Simulation summary

crystal & space group & system & method & remark & result \\
\hline
CoMoB & Pnma & - & r2SCAN+DMFT at 600 K with a fixed double counting, paramagnetic & - & theoretical paramagnetic-phase band gap from dynamical mean-field theory 0.0 eV; m*/m_DFT from DMFT 1.22; electronic specific heat coefficient γ per formula unit from dynamical mean-field theory 2.0 mJ/(mol K²); instantaneous on-site magnetic moment m_inst (DMFT) 1.722 μ_B; DMFT local moment m_loc on long timescales 0.07 μ_B \\
Hf6RuSb2 & P-62m & (11-20) surface & r2SCAN & - & surface energy 1.64 J m⁻² \\
GaCuHf & P6_3/mmc & - & r2SCAN, harmonic & - & min. optical phonon freq. at Γ (DFT-r2SCAN, neg. if imag.) -113 1/cm; largest vibrational wavenumber at the Brillouin-zone centre (r2SCAN, LO shift omitted) 257 1/cm; softest cell-doubling zone-boundary phonon in r2SCAN (imaginary frequencies given as negative) -62 1/cm; largest-magnitude imaginary frequency in the r2SCAN phonon spectrum (shown as negative, 0 if none) -113 1/cm; phonon cutoff frequency from r2SCAN 266 1/cm \\
In2Zn5Te8(120) slab & P2 & - & r2SCAN+rVV10 & may be polar & surface energy 0.48 J m⁻² \\
Hf4ON & P2_1/c & - & r2SCAN & - & E_form -1.62 eV per atom \\
NbMoO4 & Cmmm & - & PBEsol+DMFT at 600 K & - & magnetic-ion contribution to the states at the poorer edge of the DMFT gap (0 if there is no gap or a wide band sets it) 11 % \\
FeLa3O6 & Cmc2_1 & - & HSE06 & - & E_form -3.14 eV per atom \\
Nb5Sr2O9 & P4/mmm & - & PBEsol & - & shear modulus 105 GPa; Young's modulus 267 GPa \\
BiY4Te3 & I4/mmm & - & r2SCAN+rVV10 & - & shear modulus 31 GPa; Young's modulus 80 GPa \\
CuSr2O2Se(001) slab & P4/mmm & - & r2SCAN & - & surface energy 0.72 J m⁻² \\
Cu2CsP & I4_1/amd & - & r2SCAN+rVV10 & - & K_0 38 GPa \\
AlBa3O5(112) slab & I4/mcm & - & r2SCAN & - & work function φ 3.03 eV \\
Sc4In2O9 & P-3c1 & (0001) surface & r2SCAN & - & surface energy 1.54 J m⁻² \\
Al2ZnAu7 & I4/mmm & - & r2SCAN & - & average volume per atom 17.7 Å³ per atom \\
InAgI4 & I-4 & - & r2SCAN & - & optical dielectric constant calculated with r2SCAN 4.39 \\
YAG (yttrium aluminum garnet) & - & - & G0W0 from r2SCAN, before the exciton & - & theoretical G₀W₀ quasiparticle gap (excitonic effects neglected) 7.44 eV \\